First-principles data

| Compound | Symmetry | System | Functional | Remark | Result |
|---|---|---|---|---|---|
| C2Cs2MgO6 | #166 | - | DFT (r2SCAN) | doubtful: it relaxed to a cell whose proportions differ from the given one's by over 8% | electron effective mass 0.86 m₀ |
| Cd6Ga2N | #225 | constrained to the Mg6Ga2N lattice | r2SCAN-L | - | density of states N(E) averaged over approximately EF ± 0.2 eV 0.333 states/eV per atom |
| Ni5AuSn6 | R-3 | -1.5% biaxial strain in the (0001) plane | SevenNet-l3i5 (machine-learned potential) | - | V/N 18.1 Å^3/atom |
| N2OTaY | #46 | - | SG4 | - | hole effective mass (harmonic mean over directions) 1.572 m₀ |
| HfMoSi | P-62m | - | AM05 | - | formation energy -0.70 eV/atom |
| CdCu2SSeSiTe2 | #8 | shear strain of +2.4% between the [100] and [010] directions | r2SCAN+SOC | - | E(ε) − E(0) 0.691 meV atom⁻¹; τ_shear 0.380 GPa |
| AlGe2Sb | I-42d | -0.8% biaxial strain in the (001) plane | HISS | - | calculated Eg 1.03 eV |
| AlAuS2 | #84 | - | MACE-MPA-0+D3(BJ) (machine-learned potential) | without LO-TO splitting | highest-frequency Γ mode without LO–TO splitting 468 cm⁻¹ |
| As2Cd2O7 | #15 | - | r2SCAN+rVV10 | - | calculated Eg 2.52 eV |
| BaMg5P4 | #164 | [1-100] axis strained uniaxially by +1.5% | vdW-DF2 | - | V/N 23.3 Å^3/atom |
| Ba3C4La | #139 | constrained to the Ba3LaO4 lattice | HSE12s+SOC | doubtful: a missing or small moment may come from starting with too little spin, or none | density of states N(E) averaged over approximately EF ± 0.2 eV 0.625 states/eV per atom |
| Cu2ZnSnSeTe3 | Cm | - | MACE-MPA-0 (machine-learned potential) | - | shear modulus (VRH average) 17.70 GPa; aggregate Young's modulus Y (VRH) 46.97 GPa; Poisson's ratio (Voigt–Reuss–Hill average) 0.327; longitudinal sound speed in the polycrystalline material 3.480 km s⁻¹; transverse wave speed cT in a polycrystalline solid 1.763 km s⁻¹; ΘD (elastic) 193.3 K |